Computed values

* PdNi3Si4 [I4mm]: r2SCAN meta-GGA (remark: doubtful: the cell and its end members may not have kept one structure) enthalpy of mixing ΔH_mix from the Pmmn end members NiSi and PdSi 40.64 meV/atom